tetragonal AgCd8Zn23Te32 (space group P-42m, No. 111) / r2SCAN+rVV10 / volume 30 Å³ per atom
Y3Ge4 (space group Cmcm) / r²SCAN / net moment 0.0 μB per atom
TiZn2Ge (space group P4/mmm) / r²SCAN / volume 15 Å³ per atom
AgMg2GaTe4 (space group Pmn21) / r²SCAN / energy of formation -0.7 eV per atom
cubic Mg4Te3Se (space group P-43m, No. 215) / HSE06 with spin-orbit coupling where it matters, averaged at 300 K, over all directions / mean hole mass in HSE06 1.00 mₑ
rock-salt ZrN (space group Fm-3m), (100) surface / r²SCAN / adsorption energy of whole CH4 in r2SCAN -0.15 eV
triclinic Li7Nb12O24 (space group P-1, No. 2) / r²SCAN (remark: the magnetic order is undecided) / net moment 0.1 μB per atom
orthorhombic Mg3PdCu (space group Cmcm, No. 63) / r2SCAN+rVV10 / elongation of the equilibrium shape 1 / flatness of the equilibrium shape 1.41 / share of the equilibrium shape on its main form of face 31 % / mean surface energy of the equilibrium shape 1.138 J/m² / formation energy of a 5 nm particle -0.152 eV per atom / sphericity of the equilibrium shape 0.92
cubic Rb2NaCeBr6 (space group Fm-3m, No. 225) / r2SCAN+rVV10 / volume 37 Å³ per atom
Rb2NaScBr6 (space group Fm-3m) / HSE / calculated least direct gap 4.52 eV
hexagonal TiVB4 (space group P6/mmm, No. 191) / r²SCAN / net moment 0.0 μB per atom
cubic Zr4Pd2N (space group Fd-3m, No. 227), non-spin-polarized / r²SCAN / density 8.08 g/cm³ / cohesive energy 6.12 eV/atom / states at Fermi level 0.644 per eV per atom